| Compound | Symmetry | Theory | Result |
|---|---|---|---|
| HfTi2S | Cmcm, #63 | r²SCAN | states at Fermi level with spin-orbit coupling 0.60 per eV per atom; cohesive energy with spin-orbit coupling 5.49 eV/atom |
| Ca5Mg | C2/m | r²SCAN | mean Bader charge (Mg) -3.44 e |
| EuCrO4(OH) | P2_1/c, #14 | r²SCAN | elastic constant (C11) 102 GPa; elastic constant (C12) 20.2 GPa; elastic constant (C13) 43.1 GPa; elastic constant (C22) 72.2 GPa; elastic constant (C23) 44.0 GPa; elastic constant (C33) 115 GPa |
| MgRhAuZn | Pmmm, #47 | r²SCAN | field gradient Vzz (Mg) 1.10 ×10²¹ V/m²; field gradient's asymmetry (Mg) 0.33; quadrupole coupling size (Mg) 5.28 MHz; highest NQR line (Mg) 1.55 MHz; field gradient Vzz (Rh) 2.29 ×10²¹ V/m²; field gradient's asymmetry (Rh) 0.91 |